Within DFT-LDA, hexagonal GaTe (P6_3/mmc, no. 194) (remark: doubtful: it includes the strain energy of another functional's geometry) is found to have an energy difference ΔE with respect to the P-6m2 phase of 172.7 meV per atom.

Within DFT (PBEsol), a free-standing 2D crystal of SnTiO3 (using the SnHfO3 cell parameters) is found to have a computed direct band gap of 1.745 eV.

Within PBE+U, orthorhombic BaLuMn2O6 (Cmmm, no. 65) is found to have a V/N of 11.8 Å³ per atom.

trigonal SnHfNb2S8 (P3m1, no. 156) was studied in PBE+D3(BJ), where its computed band-gap energy equals 0.00 eV.

Within DFT (PBEsol), trigonal HfCo2Cu (P3m1, no. 156) (using the TiCo2Cu cell parameters) is found to have a net magnetic moment μ of 0.76 μB/atom.

Within DFT (PBEsol), a free-standing 2D crystal of Ge2SSe (under an in-plane biaxial strain of -1%) (remark: doubtful) is found to have a CBM effective mass of 0.18 m_e.

Within DFT (PBEsol), orthorhombic In7P5As2 (Imm2, no. 44) (Imm2 configuration, 29% heteroatomic pairs) is found to have a ΔHf of -0.20 eV per atom.

monoclinic Pt5Ni3Ge2Si6 (Pm, no. 6) was studied in DFT (PBE), where its lattice parameter along the a axis equals 8.099 Å, its lattice parameter b equals 3.574 Å, its lattice constant c equals 8.124 Å, its crystallographic density Dx equals 10.38 g/cc, its mean nearest-neighbour distance equals 2.381 Å and its conventional unit cell angle β equals 94.43 degrees.